Crystal & Case & Theory & Remark & Coverage-induced shift of the transition-state energy from its clean-surface value, both relative to the gas phase [eV] \\
\hline
reaction Ru(cymene)(chd)* → Ru(cyclo[C(C(CH3)2)CHCHC(CH3)CHCH])(chd)* + H* on Ru(0001) precovered with 10.1 H per nm² & 1.59 nm² cell, chd: 1,3-cyclohexadiene, cymene: p-cymene & RPBE//rev-vdW-DF2 & the search may have missed a lower arrangement of the layer & 0.57 \\